Formula & Symmetry & Method & C$_{abs}$/V of a small sphere in water (400–700 nm) [μm²/μm³] & C$_{abs}$/V of a small sphere in water (700–1350 nm) [μm²/μm³] \\
\hline
Mg$_{3}$RhAu & #63 & r2SCAN & 20 & 4.8 \\
YPd2Sb2 & P4/nmm & r2SCAN & 18 & 5.9 \\
V$_{8}$Fe & #139 & r2SCAN & 11 & 4.4 \\
ScNiZn$_{4}$ & #12 & r2SCAN & 16 & 4.3 \\
La$_{4}$Pt$_{2}$Ag$_{5}$ & #10 & r2SCAN & 25 & 6.4 \\
hexagonal Laves phase HoMg$_{2}$ & - & r2SCAN & 23 & 5.7 \\
Mn$_{2}$GaC & #166 & r2SCAN & 12 & 3.3 \\
B2 AuZn & - & r2SCAN & 15 & 1.3 \\
Sc$_{3}$Cu$_{4}$Ge$_{2}$Si$_{2}$ & #71 & r2SCAN & 11 & 4.9 \\
LaRhPtAl5 & Imm2 & r2SCAN & 18 & 5.5 \\
BaLaPt$_{10}$ & #47 & r2SCAN & 14 & 4.1 \\
BaCaLa2Ni & P4/mmm & r2SCAN & 25 & 6.6 \\